Computed values

Calculations on the reaction O-H* + benzaldehyde → O-(benzaldehyde·H)* on amorphous SiO2 with 4.1 OH per nm² (1.45 nm² cell, gas at 10 Pa) with transition-state theory on optB88-vdW//r²SCAN+rVV10 (remark: r2SCAN+rVV10 missed its lab check on sticking probabilities; one patch of a glass that a learned potential made; the product can fall back, so it assumes a further step that takes 1 s; the slab has a lower form) yield a log10(net TOF / s⁻¹) at 150 °C, without competing reactions of -7.7, a log10(net TOF / s⁻¹) at 250 °C, without competing reactions of -7.1, a log10(net TOF / s⁻¹) at 350 °C, without competing reactions of -8.3 and a log10(net TOF / s⁻¹) at 450 °C, without competing reactions of -9.3.